| crystal | space group | case | method | remark | result |
|---|---|---|---|---|---|
| BeO | P42/mnm | P substituting for O, 1 in 16 | mTASK | - | net spin moment of the cell 0.997 μB; largest spin moment on one atom 0.389 μB |
| Cd5Zn5S8Se2 | Cm | Bi substituting for Se (site 2 of 2), 1 in 4 | DFT-PBEsol | doubtful | net spin moment of the cell 0.333 μB; largest spin moment on one atom 0.079 μB |
| CoF3Na | Cmcm | point defect Cl_F (site 1 of 2), site fraction 1/18 | DFT-HSE06 | - | net spin moment of the cell 18 μB; largest spin moment on one atom 2.738 μB |
| Ca2CrNbO6 | P21/c | neutral point defect V_Cr, supercell of 40 atoms | DFT-r2SCAN | not the ground state | net spin moment of the cell 6 μB; largest spin moment on one atom 1.812 μB |
| Cs4HBr3 | Cmmm | neutral H interstitial, 32-atom cell | SOGGA | - | net spin moment of the cell 0.999 μB; largest spin moment on one atom 0.011 μB |
| Cl3SnTl | R3c | point defect Bi_Sn, site fraction 1/6 | DFT-r2SCAN | doubtful | net spin moment of the cell 1 μB |
| GaLi2Se4Tl | I-4 | neutral point defect V_Ga, supercell of 64 atoms | r²SCAN+D4 | - | net spin moment of the cell 1 μB; largest spin moment on one atom 0.192 μB |
| H4FeO2Br2 | C2/m | Cr substituting for Fe, 1 in 5 | TASK | - | net spin moment of the cell 20 μB; largest spin moment on one atom 3.873 μB |
| Ag2MnS4Sn | I-4 | point defect Bi_Sn, site fraction 1/4 | DFT-r2SCAN | - | net spin moment of the cell 1 μB; largest spin moment on one atom 4.310 μB |
| O4SnSr2 | P42/ncm | point defect Si_O (site 1 of 3), site fraction 1/16 | r²SCAN+rVV10 | doubtful: the moment doesn't fit the electron count, so bands are partly filled on this k-mesh | net spin moment of the cell 1.375 μB; largest spin moment on one atom 0.114 μB |
| CuI2O6 | P21 | point defect F_O (site 3 of 6), site fraction 1/24 | DFT-PBEsol | - | net spin moment of the cell 3 μB; largest spin moment on one atom 0.532 μB |
| Cd2S3SeZn2 | R3m | point defect Au_Cd (site 1 of 4), site fraction 1/12 | r²SCAN+D3(BJ)-ATM | doubtful: the moment doesn't fit the electron count, so bands are partly filled on this k-mesh | net spin moment of the cell 0.556 μB; largest spin moment on one atom 0.106 μB |
| Be3Zn3SeTe5 | P3m1 | I substituting for Te (site 5 of 5), 1 in 15 | DFT-PBEsol | doubtful | net spin moment of the cell 0.456 μB; largest spin moment on one atom 0.032 μB |
| Li6S2Se | C2/m | point defect As_S, site fraction 1/8 | DFT-r2SCAN | - | net spin moment of the cell 0.999 μB; largest spin moment on one atom 0.335 μB |
| HZn2BO4 | P21 | Fe substituting for Zn (site 2 of 2), 1 in 8 | DFT-r2SCAN | - | net spin moment of the cell 4 μB; largest spin moment on one atom 3.397 μB |
| As2In3P | Pm | point defect Fe_In (site 3 of 6), doped with 16.7% iron | r²SCAN+rVV10 | doubtful: the moment doesn't fit the electron count, so bands are partly filled on this k-mesh | net spin moment of the cell 4.127 μB; largest spin moment on one atom 3.411 μB |